First-principles data

Within r²SCAN, FeNiO₂ in P4/mmm, tetragonal is found to have a net magnetic moment μ of 1.50 μB/atom. Mo₃TiN₄ in R3̄m, rhombohedral was studied in LAK, where its DOS within ~0.2 eV of E_F equals 0.512 states/eV per atom. Within PBE0, rock-salt strontium monoselenide in Fm3̄m, cubic (biaxial ε_∥ = +1%, (001) plane) is found to have a computed bandgap of 4.17 eV. Measurements on unstrained SrSe (NaCl structure, Fm-3m) find a band gap of 3.81 eV (2 K, indirect, X-Gamma). Ta₃VO₁₀ in Amm2, orthorhombic (biaxial ε_∥ = +1.6%, (001) plane) was studied in GGA-PBEsol (remark: doubtful), where its conduction-band effective mass equals 1.22 m0. Within LDA, FeS (iron monosulfide) in I4̄m2, tetragonal is found to have a net magnetic moment μ of 0.00 μB/atom. Within SevenNet-l3i5 (machine-learned potential), Al₄PAs₃ in Amm2, orthorhombic is found to have a formation energy per atom of -0.54 eV per atom. FeZn in Pm3̄m, cubic was studied in optB88-vdW, where its mean atomic volume equals 12.3 Å3/atom. Within vdW-DF-C09, CrTaO4 in Pmn21 (spins alternating (001) planes) is found to have a net magnetic moment μ of 0.00 μB/atom. Within LAK, a sheet of GeS2 is found to have a conduction-band effective mass of 0.31 m0. NaAgNb₂O₆ in R3, rhombohedral was studied in r²SCAN (remark: doubtful), where its directionally averaged hole effective mass (harmonic mean) equals 2.042 m0. Within LDA, a free-standing 2D crystal of MnSiS₃ (in the ZnSiS₃ lattice) is found to have a computed bandgap of 0.00 eV. Within GGA-PBEsol, BiSb₃Se₂Te₄ in Cm, monoclinic (+1.6% (001) biaxial strain, out-of-plane dimension fixed) (remark: doubtful: the gap is so narrow that the bands may be inverted) is found to have a directionally averaged hole effective mass (harmonic mean) of 0.156 m0. FeNbSe₄ in P6̄m2, hexagonal (biaxial ε_∥ = -1.2%, (0001) plane) was studied in LDA, where its DOS within ~0.2 eV of E_F equals 0.714 states/eV per atom, its spin polarisation in the vicinity of the Fermi level equals -12.23 % and its maximum atom-resolved spin moment equals 1.503 μB. MnFeNi₆ in P4/mmm, tetragonal (biaxial ε_∥ = -2.25%, (110) plane) was studied in MEAM (force field), where its mean atomic volume equals 11.0 Å3/atom. Pd4GeSi in C2/m was studied in MACE-MPA-0 (machine-learned potential) (remark: doubtful), where its formation energy per atom equals -0.55 eV per atom. TaSn₂S₆ in P3̄m1, trigonal was studied in LDA, where its DOS within ~0.2 eV of E_F equals 0.264 states/eV per atom.